K₃InAs₂ (space group No. 72); r²SCAN+rVV10; ρ 3.21 g cm⁻³; ΔE vs. competing phases -21 meV atom⁻¹; atomization energy per atom 2.53 eV per atom
Li₃₂TiTa₃₁O₆₄ (space group No. 187); DFT (r2SCAN); ρ 9.46 g cm⁻³; ΔE vs. competing phases 3 meV atom⁻¹; atomization energy per atom 6.37 eV per atom; electronic DOS g(EF) 0.05 per eV per atom
H₅BNCl (space group No. 36); r²SCAN+rVV10; ρ 1.39 g cm⁻³; ΔE vs. competing phases 25 meV atom⁻¹; atomization energy per atom 3.56 eV per atom
Zr₃C₂ (space group No. 12); DFT (r2SCAN); ρ 6.30 g cm⁻³; ΔE vs. competing phases 53 meV atom⁻¹; atomization energy per atom 7.29 eV per atom; electronic DOS g(EF) 0.31 per eV per atom